Computed values

Task: estimate the r²SCAN+rVV10 result for a C atom (in C5MoO5; bonded to O and Mo, and to 2 Co of the surface) of the adsorbed product of the step Mo(CO)6 → Mo(CO)5* + CO* on adsorbate-free Co(0001) (coverage 1.19 per nm²) (remark: the product may have lower forms).
Answer: C-O bond distance 1.21 Å, C-Mo bond distance 2.12 Å, shortest C(adsorbate)–Co(surface) bond length 1.97 Å, max. C-Co bond length (adsorbate-substrate) 2.29 Å and height h above the top non-H atom of the adsorbate-free slab 1.8 Å